Computed values

Mn3RhTi4 [Pmmm]
functional: r2SCAN, for the best-conducting or the mean polarisation
remark: above a zero of ε1 at 0.88 eV that is too damped to count
energy of the lowest-lying plasmon mode for the most conducting or the mean polarization: 10.09 eV

CaCrO7P2 [P-1]
functional: r2SCAN+U
ρ_calc: 3.37 g/cm3
energy relative to the most stable decomposition products: 15 meV/atom